DFT results

According to HSE06 hybrid DFT, TaMnAl2 (space group P4/mmm) (remark: doubtful: it relaxed to a cell whose proportions differ from the given one's by over 8%) has a mean atomic volume of 15.8 Å^3/atom.
According to r²SCAN+D3(BJ), Se2SnTe2V (space group P2/m, monoclinic) (remark: not the ground state; doubtful: it relaxed to a cell whose proportions differ from the given one's by over 8%) has an E_form of -0.41 eV per atom.
At the r2SCAN meta-GGA level, Cd2SiGeO6 (space group R-3) (R-3 order with 100% unlike pairs) shows an electron effective mass m* of 0.26 m_e.
According to DFT-LDA, cadmium metagermanate (CdGeO3) (space group R-3c, rhombohedral) (at a pressure of 5 GPa) has an electron effective mass m* of 0.20 m_e.